crystal & space group & functional & E$_{form}$ [eV per atom] & measured \\
\hline
MgZn & P6$_{3}$/mmc, No. 194 & r2SCAN & -0.09 & MgZn (phase not stated): formation enthalpy -4 kcal/mol (298 K) \\
Ti4CdInC2 & P-6m2 & r2SCAN & -0.71 & - \\
K$_{3}$Lu(BO$_{3}$)$_{2}$ & Pnma, No. 62 & r2SCAN & -2.68 & - \\
RbCl$_{3}$ & Pnnm, No. 58 & r2SCAN+rVV10 & -1.28 & - \\
Zr$_{8}$Rh$_{9}$Sb$_{9}$ & I$\bar{4}$m2, No. 119 & r2SCAN & -0.98 & - \\
Li$_{7}$NBr$_{4}$ & Imm2, No. 44 & r2SCAN+rVV10 & -1.30 & - \\
Au$_{2}$InGaS$_{4}$ & P2/m, No. 10 & r2SCAN & -0.49 & - \\
sodium hexafluorohafnate (Na$_{2}$HfF$_{6}$) & C2/c, No. 15 & r2SCAN & -3.64 & - \\